{"compound": "S at the (11-24)[1-100] symmetric tilt grain boundary of hcp Ru", "system": "one solute atom per 0.65 nm²", "method": "r²SCAN", "remark": "not checked against measurements; the host has moments that may be an artifact", "surface segregation energy from a substitutional site in bulk Ru, solute at its most stable site on either fracture surface (negative if bound) [eV]": -4.85}